Computed values

Calculations on TiCl4 on θ = 0.25 ML O (fcc hollows, 2×2) on Ir(111) (non-dissociative adsorption, θ = 0.98 nm⁻²) with r²SCAN+rVV10 yield a surface distortion energy of 0.34 eV, a distortion energy of the adsorbate, E_dist,ads of 1.96 eV, an interaction energy between the deformed adsorbate and the deformed surface of -4.54 eV, an Ec^nl contribution to E_ads of -0.77 eV, a zero-point energy change upon adsorption (ΔZPE) of 0.02 eV and a maximum adsorbate vibrational wavenumber (harmonic approximation) of 484 cm-1. Calculations on a Ga atom (bonded to 4 O; 3.37 Å from the defect) at an O vacancy (charge 0; the missing O was bonded to 1 In, 2 Ga and 1 Zn; nearest metals Ga at 1.7 Å, Zn at 1.8 Å, In at 2.4 Å, Ga at 2.5 Å and Ga at 3.4 Å) in low-density amorphous InGaZnO4 (5.53 g/cm³) with LAK on r²SCAN geometries (remark: such values missed their lab check; a learned potential made the glass; the sign means little, as η is near 1) yield a ⁷¹Ga quadrupolar coupling constant C_Q of -9.4 MHz. With ωB97X-D3(BJ), we obtain for gaseous BOCl2⁺ (singlet, rearranged, cation of: dichlorooxoboron) a Hirshfeld charge on B of 0.52 e, a Hirshfeld charge on O of -0.11 e, a lowest net atomic charge on Cl from Hirshfeld population analysis of 0.27 e and a highest q_Hirshfeld among the Cl atoms of 0.33 e. Calculations on polar orthorhombic (Pca21) HfO2 with Sr on 3.12% of the cation sites and compensating vacancies on 1.56% of the O sites ((111) thin film, -1% epitaxial strain, one Hf31SrO63 SQS supercell, lowest unconstrained path found for ferroelectric switching of 32 f.u.) with DFT-LDA (remark: not checked against measurements) yield an activation barrier for ferroelectric switching of 39.2 meV per formula unit. With r²SCAN+rVV10, we obtain for a vacuum-separated HfO2 (001) slab containing 4 cation planes and constructed from the non-centrosymmetric orthorhombic structure (space group Pca2_1) (polarization along c, 1 F⁻ adsorbed on the positive surface and 1 O replaced by F on the negative surface per 26 Å² cell) (remark: not checked against measurements) a surface stress fxx (x along the 5.01 Å cell edge, tensile > 0) of 1.69 N/m, a surface stress in the in-plane direction orthogonal to the 5.01 Å edge of the surface cell (positive values tensile) of -0.71 N/m and a magnitude of the surface stress fxy (x along the 5.01 Å cell edge) of 2.55 N/m. With PBEsol on r²SCAN+rVV10 geometries, we obtain for a substrate-free ZrO2 film 2 cation layers thick, cut parallel to the (110) plane of the tetragonal P42/nmc crystal (bare slab constrained to its own symmetry, lateral cell dimensions optimized, areas based on the original cut, indices in the 3.6 × 3.6 × 5.2 Å basis) (remark: not checked against measurements; the film left that phase as it relaxed, and what it became depends on the search) a surface excess energy per unit area relative to the parent crystal, averaged over both sides of 2.068 J/m2, a ΔE vs. bulk monoclinic (P21/c) of 1785.7 meV per cation and an absolute value of the vacuum-level discontinuity across the film of 0.00 eV. With RPBE//r²SCAN+rVV10, we obtain for the reaction Hf* + F* + Sn(acac)2(g) → Hf(acac)* + SnF(acac)(g) at the added Hf atom (originally bonded to 6 F) on HfF4(100) with one added HfF4 unit (1.52 nm² cell) (remark: not checked against measurements) an energy change on ligand uptake of -1.08 eV. Calculations on atomic F adsorbed on α-cristobalite SiO2(101) with 4.9 Si-H per nm² (coverage 0.61 per nm², reacted: on 1 Si, H came loose from the slab, and in the surface 1 Si-H bond opened) with RPBE-D3//r²SCAN+rVV10 (remark: not checked against measurements; other products may be lower) yield an adsorption energy with surface reaction, referenced to the gas-phase molecule (exothermic negative) of -2.70 eV. Calculations on an O atom (neighbours Ga at 1.91 Å (which has 4 O), Zn at 1.98 Å (4 O), Zn at 2.11 Å (4 O), In at 2.45 Å (6 O), Zn at 2.45 Å (4 O)) in amorphous multicomponent oxide with In, Ga and Zn cations in a mole ratio of 1:1:2 (defect-free, quenched sample 3, rearranged to a lower-energy structure, broadened by 1 eV, energy axis aligned to the experimental ZnO peak) with r²SCAN with a full core hole (remark: not checked against measurements; a learned potential made the glass) yield a maximum cross-section σ_max of the 1st of 2 O K-edge absorption peaks of 1.06 Mb and an O K-edge XAS peak cross-section (peak 2 of 2) of 1.03 Mb. With r²SCAN+rVV10, we obtain for an inhibitor layer of butylsilane (bound by SiH3(nBu) → SiC4H11* + ½ H2) on bare copper(111) (1.48 nm² of surface per supercell) (remark: this method missed its lab check on layers' densities and losses; a denser layer of further products may form) a mean reaction energy of the molecules added between 5.4 and 6.1 per nm² of -1.26 eV. With GGA-PBEsol, we obtain for Ga,F-codoped polar orthorhombic ZrO2 (Pca2₁) with Ga on 6.25% of cation sites and F on 3.12% of anion sites (σ = 0, Zr30Ga2O62F2 SQS (one configuration), monodomain, direction 1 = longest axis, direction 3 = +P defined from the fluorite structure) (remark: not checked against measurements) an e33 of -1.60 C/m2, an e31 of -1.98 C/m2, an e32 of -1.84 C/m2, an e15 of -0.43 C/m2 and an e24 of 0.83 C/m2. Calculations on the reaction Al-O + H2O → Al-OH + H-O of one molecule with one Al-O bond in Zr2Al2O7 (amorphous) (single typical site, bond length 1.81 Å, target Al coordination: 5 O, leaving O coordination: 1 Al and 2 Zr, angles to the bond at O: 112°, 133°) with PBE0-D3(BJ) on r²SCAN+rVV10 geometries (remark: a learned potential made the glass; the attacked bond doesn't fully break; a higher saddle may lie on the way) yield a theoretical transition-state band gap at Γ of 5.83 eV. Calculations on the gas-phase reaction [ZnH(OMe)]2 → 2 ZnH(OMe) with a collision-limit estimate on PBE0-D3(BJ) (remark: not checked against measurements) yield a log10 k∞ (s⁻¹), upper bound, 200 °C of -0.4, a log10 k∞ (s⁻¹), upper bound, 300 °C of 2.7 and a log10 k∞ (s⁻¹), upper bound, 400 °C of 4.9. Calculations on dissociative electron attachment to gas-phase WHF4 yielding F⁻ and WHF3 with PBE0-D3(BJ)//ωB97X-D3(BJ) (remark: not checked against measurements) yield a thermochemical reaction threshold ΔE(0 K) of 1.60 eV. With PBE0-D3(BJ)/SMD//B3LYP-D4 with 12 explicit outer waters, we obtain for the aqueous half-reaction [CuBr(H2O)4]⁺ + e⁻ ⇌ [CuBr(H2O)3] + H2O (remark: the method's mean absolute error on like measurements is 0.19 V) a standard electrode potential vs SHE of 0.46 V. Calculations on the aqueous equilibrium [Zr(C2H4NO2)(OH)3(H2O)] ⇌ [Zr(C2H4NO2)(OH)4]⁻ + H⁺ (ligand, in any protonation state: glycinate) with PBE0-D3(BJ)/SMD//B3LYP-D4 with no outer waters and a literature proton hydration energy (remark: the same calculation in ωB97M-V/SMD missed its lab check; the method's mean absolute error on like measurements is 4.1 log units) yield a −log₁₀ Ka (T = 25 °C) of 9.8. Calculations on an O vacancy (charge 0; 4.5 Å into the amorphous Al2O3 from the interface; nearest its centre are Al at 1.7 Å, Al at 1.9 Å and Al at 2.0 Å) in a stack of Al2O3/cation-terminated In0.5Ga0.5As(001) with PBEsol on HSE06 geometries (remark: atoms' shifts narrowly missed their lab check; one small model of the interface; the alloy is an ordered stand-in) yield an initial-state Al 2p binding energy shift due to the defect, for a single atom 3.3 Å from the defect centre of 0.11 eV. With ωB97M-V//ωB97X-D3(BJ), we obtain for the silylation channel of the gas-phase SiH2Cl2 + SiHCl3 reaction leading to SiHCl2SiCl3 + H2 (remark: not checked against measurements) an enthalpy change of the reaction at 298 K of 20.3 kJ/mol, a free enthalpy of reaction ΔrG at 100 °C and 1 bar of 35.2 kJ/mol, a free enthalpy of reaction ΔrG at 200 °C and 1 bar of 39.8 kJ/mol, a free enthalpy of reaction ΔrG at 300 °C and 1 bar of 44.2 kJ/mol and a free enthalpy of reaction ΔrG at 400 °C and 1 bar of 48.4 kJ/mol. Calculations on scission of CH3O* into CH3* and O* on γ-TiAl(110) terminated by Al with optB88-vdW//rev-vdW-DF2 (remark: not checked against measurements) yield a ΔE_rxn (species adsorbed separately) of -1.36 eV. With r²SCAN, we obtain for Ti-site Sn at the (011) twin boundary in the C54 phase of TiSi2 (one solute per 1.13 nm² of boundary, lattice parameters ordered a < b < c) (remark: not checked against measurements; the fracture surfaces are metastable) a Rice-Wang ΔW_sep per solute, most favorable free-surface site on either side of the fracture (< 0 embrittling) of -3.15 eV, a solute-induced change in work of separation, with the solute at its most stable site on either fracture surface of -0.45 J/m2 and a surface segregation energy from a substitutional site in bulk TiSi2, solute at its most stable site on either fracture surface (negative if bound) of -4.10 eV. With r²SCAN, we obtain for O vacancy in the vicinity of the a-InGaZnO4/a-HfO2 interface (0.1 Å into the amorphous InGaZnO4 from interface 2, total charge 0, reaction: the O vacancy + H2 → 2 H on its cations) (remark: one path at one site in one model; not checked against measurements) a reverse activation energy of 0.41 eV. Calculations on fluorine transfer from adsorbed Al(N(CH3)2)F to the Al-terminated RuAl(100) surface leaving adsorbed Al(N(CH3)2) with harmonic transition-state theory on RPBE//rev-vdW-DF2 yield a log10 of the forward rate constant in s⁻¹ at 200 °C of 5.9, a log10 of the forward rate constant in s⁻¹ at 300 °C of 7.2, a log10 of the forward rate constant in s⁻¹ at 400 °C of 8.1 and a log10 kb (s⁻¹ per site, unit coverages) at 300 °C of 7.8. Calculations on the aqueous cleavage of the Si-O bond of Si(OH)2-O in the ring Si(OH)2O(Si(OH)2O)2 (a cluster model of strained SiO2) by HF2⁻ (3 further explicit waters, etchant at 1 mol/L, an alternative to the lowest path found, associative path) with r²SCAN-D4/SMD//B3LYP-D4 (remark: this method missed its lab check; a structure keeps a stray imaginary mode) yield a largest free energy barrier at 25 °C measured from the reactants or any preceding minimum of 48.7 kJ/mol. Calculations on e + YH2(OH) → H + YH(OH)+ + 2e (dissociative ionization, gas phase) with B2GP-PLYP-D3(BJ)//ωB97X-D3(BJ) (remark: not checked against measurements) yield a thermochemical reaction threshold ΔE(0 K) of 8.80 eV.